Calculations on Y3AlO (No. 221) with r2SCAN meta-GGA yield an average volume per atom of 21.0 Å^3/atom. With LAK, we obtain for SrZn2GaGe (No. 107) an average volume per atom of 21.0 Å^3/atom.